Computed values

Decohesion at a (10-10) layer of interstitial hydrogen atoms in aluminum nitride (AlN) (space group P6_3mc) (hexagonal wurtzite, hydrogen sheet concentration 6.47 atoms per nm² or 1 for every primitive 2D cell, uncharged cell, split between atomic planes spaced 1.79 Å, each surface exposing both Al and N) was studied in HSE06 on r2SCAN geometries (remark: not checked against measurements; may depend on the slab's thickness), where its E_seg per H atom (bulk → relaxed cleavage surface, negative values weaken cohesion) equals -3.18 eV, its relaxed (W_sep − W_sep,pure)/W_sep,pure equals -70.7 % and its relaxed W_sep (total for the two surfaces) equals 1.369 J/m^2.
Within r2SCAN+rVV10, initially bare bixbyite In2O3(111), after replacing 5.1 O per nm² by 2 F each (1.78 nm² cell) (remark: a rebuilt layer, which a real surface needn't reach) is found to have a vacuum level shift relative to the unmodified surface, referenced to the electrostatic potential deep in the slab of 0.62 eV.
Within ωB97M-V//ωB97X-D3(BJ), gaseous Ir(SiH3) (name: (silyl)iridium) is found to have an Ir 5d component of the MO emptied upon vertical ionization of 97 % and a root-mean-square radius of the orbital emptied on vertical ionisation of 1.2 angstrom.
the gas-phase reaction P(NiPr2)3 → P(NHiPr)(NiPr2)2 + propene was studied in ωB97M(2)//PBE0-D3(BJ) (remark: not checked against measurements), where its enthalpy of reaction at 298 K equals 40.1 kJ/mol.